Computed values

At the r2SCAN level, the point defect Se<sub>O</sub> in body-centered tetragonal niobium(IV) oxide in I4<sub>1</sub>/a (16f Wyckoff site, 3 Nb neighbours, mean distance 2.04 Å) shows a closest selenium–niobium distance, charge state 0 of 2.41 Å and a displacement of Se from the lattice site in charge state 0 of 0.11 Å.